bare MgO(100), F atom (bonded to C; F-C 1.37 Å; one of 3 alike) of intact adsorbed hexafluoroacetylacetone (enol), coverage 0.71 per nm² by r²SCAN ΔSCF on r²SCAN+rVV10 geometries (remark: its lab check passed, but had no case like this; at best metastable, as a reacted form is lower; a bond of the surface opens) → EB(F 1s) (adsorbate-free surface E_vac = 0, calibrated to one experimental line) 692.21 eV
bare (0001) β-Si₃N₄, F atom (in C4F5; bonded to C; F-C 1.36 Å) of reacted octafluorocyclobutane (split into C4F5 (on N and Si) and 3 × F (on Si)), surface concentration Γ = 0.67 nm⁻² by PBEsol ΔSCF on r²SCAN+rVV10 geometries (remark: its lab check passed, but had no case like this; the surface is metastable, as it has a lower form; other products may be lower) → EB(F 1s) (adsorbate-free surface E_vac = 0, calibrated to one experimental line) 692.21 eV
clean (0001)-oriented α-Al₂O₃ surface, F atom (bonded to Al of the surface; F-surface Al 1.64 Å) of the adsorbed product of the step WF5* → WF4* + F* (earlier: WF6 dissociates at its bond to F), surface concentration Γ = 0.73 nm⁻² by r²SCAN ΔSCF on r²SCAN+rVV10 geometries (remark: its lab check passed, but had no case like this; the product may have lower forms) → EB(F 1s) (adsorbate-free surface E_vac = 0, calibrated to one experimental line) 689.49 eV
bare (10-10) facet of hexagonal wurtzite ZnO, F atom (bonded to 2 Zn of the surface) of reacted HF (split into F (on Zn) and H (on O)), surface concentration Γ = 0.75 nm⁻² by r²SCAN ΔSCF on r²SCAN+rVV10 geometries (remark: its lab check passed, but had no case like this; other products may be lower) → EB(F 1s) (adsorbate-free surface E_vac = 0, calibrated to one experimental line) 688.88 eV
AlN (0001) face with adsorbed fluorine (F/top-layer Al atomic ratio = 0.75), surface F atom (bonded to 2 Al; 0.3 Å below the adsorbate-free surface's top heavy atom; one of 2 alike) beside reacted CF2 (split into C (on Al and N) and 2 × F (on Al)), surface concentration Γ = 1.00 nm⁻² by PBEsol ΔSCF on r²SCAN+rVV10 geometries (remark: its lab check passed, but had no case like this; the slab has an unscreened polarization field; the slab's own field lowers the top's lines by roughly 0.55 eV against the substrate's; other products may be lower) → EB(F 1s) (adsorbate-free surface E_vac = 0, calibrated to one experimental line) 692.74 eV
clean monoclinic ZrO₂(-111) surface, F atom (in F4W; bonded to W; one of 2 alike) of the adsorbed product of the step WF5* → WF4* + F* (earlier: WF6 dissociates at its bond to F), surface concentration Γ = 0.75 nm⁻² by r²SCAN ΔSCF on r²SCAN+rVV10 geometries (remark: its lab check passed, but had no case like this; the product may have lower forms) → EB(F 1s) (adsorbate-free surface E_vac = 0, calibrated to one experimental line) 690.64 eV
bare anatase TiO2(101), F atom (bonded to Xe, and to Ti of the surface) of intact adsorbed XeF2, coverage 0.86 per nm² by PBEsol ΔSCF on r²SCAN+rVV10 geometries (remark: its lab check passed, but had no case like this; at best metastable, as a reacted form is lower; less sure, as electrons probably drifted into a level that the hole pulls down) → EB(F 1s) (adsorbate-free surface E_vac = 0, calibrated to one experimental line) 691.04 eV
amorphous Al2O3 on amorphous InGaZn4O7, added F atom (bonded to 1 Al at 1.84 Å; 2.1 Å into the amorphous Al2O3 from the interface) at an O vacancy with added F (charge +1; 2.1 Å into the amorphous Al2O3 from the interface) in a stack by r²SCAN ΔSCF on HSE06 geometries (remark: atoms' shifts narrowly missed their lab check; one small model of the interface) → core-level F 1s binding energy (on a scale that puts the mean O 1s line of the amorphous Al2O3 at 531 eV, calibrated to one measured line of each element) 685.87 eV
bare monoclinic HfO2(-111), F atom (in F3S; bonded to S, and to Hf of the surface; F-S 1.86 Å, F-surface Hf 2.26 Å) of reacted SF4 (split into F3S (on Hf and O) and F (on Hf)), coverage 0.76 per nm² by r²SCAN ΔSCF on r²SCAN+rVV10 geometries (remark: its lab check passed, but had no case like this; other products may be lower) → EB(F 1s) (adsorbate-free surface E_vac = 0, calibrated to one experimental line) 690.67 eV
H/Si(111) (1 ML, one H on each top Si), F atom (bonded to Ta; F-Ta 1.88 Å; one of 4 alike) of intact adsorbed TaF5, surface concentration Γ = 0.87 nm⁻² by PBEsol ΔSCF on r²SCAN+rVV10 geometries (remark: its lab check passed, but had no case like this) → EB(F 1s) (adsorbate-free surface E_vac = 0, calibrated to one experimental line) 690.46 eV
In₂O₃(111) (bixbyite, clean surface), F atom (bonded to 2 In of the surface; F-surface In 2.21 to 2.30 Å) of reacted NF3 (split into NO (with O from the slab, on O) and 3 × F (on In)), surface concentration Γ = 0.56 nm⁻² by PBEsol ΔSCF on r²SCAN+rVV10 geometries (remark: its lab check passed, but had no case like this; other products may be lower) → EB(F 1s) (adsorbate-free surface E_vac = 0, calibrated to one experimental line) 689.59 eV
pristine copper (111) substrate, F atom (bonded to Sn, and to 2 Cu of the surface) of intact adsorbed SnF4, surface concentration Γ = 1.14 nm⁻² by RPBE ΔSCF on r²SCAN+rVV10 geometries (remark: its lab check passed, but had no case like this; partly dissociated, with a bond stretched by over 18%) → F 1s core-level binding energy relative to EF (calibrated against one experimental peak) 683.57 eV